## La2PtAs2 (P63/mmc)
BLYP results
remark: doubtful: it includes the strain energy of another functional's geometry
heat of formation: -1.38 eV per atom

## Pt2NiAl3 (R3m, no. 160)
r2SCAN results
heat of formation: -0.71 eV per atom

## CaLa2ZrO6 (R3, no. 146)
RPA@r2SCAN results
heat of formation: -3.57 eV per atom

## AgCuAuI2Br2 (Aem2, no. 39)
PET-OMat-S (machine-learned potential) results
heat of formation: -0.29 eV per atom